DFT results

compound	space group	system	experiment	functional	remark	result
Mg₂CdZn₄O₇	R3m	-4.5% [0001] uniaxial strain, lateral dimensions fixed	-	GGA-PBEsol	-	hole effective mass (harmonic mean over directions) 0.553 m_e; energy difference ΔE with respect to the unstrained lattice 18.64 meV/atom; uniaxial stress (tension positive) -10.37 GPa
PbMgS2	I-42d	-	-	r²SCAN	-	hole effective mass (harmonic mean over directions) 0.768 m_e
Sr₂SnI₆	R-3m	-	-	r²SCAN+D3(BJ)	-	hole effective mass (harmonic mean over directions) 1.919 m_e
Ba3ZrSn2O9	P4/mmm	at 3 GPa	-	r²SCAN	-	hole effective mass (harmonic mean over directions) 1.805 m_e
Mg₂Zn₃SSe₄	R3m	(10-10) in-plane biaxial strain of +1.5%	-	GGA-PBEsol	-	hole effective mass (harmonic mean over directions) 0.342 m_e; energy difference ΔE with respect to the unstrained lattice 3.023 meV/atom; average in-plane normal stress (+ tensile, − compressive) 1.448 GPa
8H-ZnS	-	(11-20) in-plane biaxial strain of -2.4%	unstrained ZnS (phase not stated): hole mass 0.58 m_e (300 K, zincblende and wurtzite not distinguished)	N12	-	hole effective mass (harmonic mean over directions) 0.464 m_e
AlGa₃N₄	Amm2	-	-	r²SCAN	-	hole effective mass (harmonic mean over directions) 0.687 m_e
C₇H₆ClNO₂	P-1	external pressure of 3 GPa	-	r²SCAN+D3(BJ)	doubtful: the cell isn't fully relaxed	hole effective mass (harmonic mean over directions) 4.064 m_e
CsLi2Cl3	P-4m2	-	-	GGA-PBEsol	doubtful	hole effective mass (harmonic mean over directions) 1.849 m_e
AgS2TaO7	Cmcm	+1.6% biaxial strain in the (100) plane	-	r²SCAN+D3(BJ)	doubtful	hole effective mass (harmonic mean over directions) 4.088 m_e
AgGaS₂	R-3m	-	-	PBEsol+D3	-	hole effective mass (harmonic mean over directions) 0.577 m_e
LiRhSe₂	P-3m1	-	-	r²SCAN+rVV10	-	hole effective mass (harmonic mean over directions) 0.783 m_e
C₇H₄Br₂Se	P2₁/m	-	-	HSE06+D3(BJ)	doubtful	hole effective mass (harmonic mean over directions) 3.203 m_e
LiNbO3-type ZnGeO3	R3c	at 1.5 GPa	-	TASK	-	hole effective mass (harmonic mean over directions) 2.449 m_e
BaCaNH	P6₃mc	ε_[0001] = -1.2%, uniaxial	-	vdW-DF-cx	-	hole effective mass (harmonic mean over directions) 1.799 m_e
CS₂	P4₂/mnm	external pressure of 2 GPa	-	LDA	doubtful	hole effective mass (harmonic mean over directions) 0.606 m_e
Ca₄H₆BrCl	C2/m	ε_[010] = -3%, uniaxial	-	AM05	-	hole effective mass (harmonic mean over directions) 0.214 m_e
Li₂YScSe₄	P2/m	-	-	LMBJ	-	hole effective mass (harmonic mean over directions) 0.709 m_e
Sr3HfTiO7	I4mm	-	-	GGA-PBEsol	-	hole effective mass (harmonic mean over directions) 1.388 m_e
SrCa2PbTe4	P2/m	-	-	r²SCAN	doubtful	hole effective mass (harmonic mean over directions) 0.692 m_e
KAg₂PCl₆	R3	-	-	rev-vdW-DF2	-	hole effective mass (harmonic mean over directions) 1.355 m_e
Ge₂S₃Se	Pm	-	-	revTPSS	doubtful: the gap is so narrow that the bands may be inverted	hole effective mass (harmonic mean over directions) 0.485 m_e
Sn3CdS4	P-43m	-	-	TASK	-	hole effective mass (harmonic mean over directions) 0.701 m_e; optical transition energy (median) 5.204 eV
CdBiO₂F	P2₁/m	-	-	MVS	-	hole effective mass (harmonic mean over directions) 1.559 m_e
monoclinic AlNbO₄	C2/m	ε_[010] = +1.6%, uniaxial	-	AM05	doubtful	hole effective mass (harmonic mean over directions) 2.961 m_e
C₄H₆O₂	Fdd2	-	-	r²SCAN	doubtful	hole effective mass (harmonic mean over directions) 4.606 m_e
CaPb₂O₅	P-1	-	-	r²SCAN	doubtful	hole effective mass (harmonic mean over directions) 1.805 m_e
tetragonal scheelite LuNbO₄	-	-	-	GGA-PBEsol	-	hole effective mass (harmonic mean over directions) 1.918 m_e
NaLiV₂S₄	P-3m1	-	-	r²SCAN+D3(BJ)	-	hole effective mass (harmonic mean over directions) 1.042 m_e
MoO₃-II	-	shear strain of +4.5% between the [100] and [010] directions	-	LDA	-	hole effective mass (harmonic mean over directions) 1.763 m_e
AgAuS	C2/c	-	-	optB88-vdW	-	hole effective mass (harmonic mean over directions) 0.339 m_e
InGa5Te3Se3	Cm	-0.5% biaxial strain in the (001) plane	-	r²SCAN+D3(BJ)	-	hole effective mass (harmonic mean over directions) 0.409 m_e; energy difference ΔE with respect to the unstrained lattice 0.376 meV/atom; average in-plane normal stress (+ tensile, − compressive) -0.329 GPa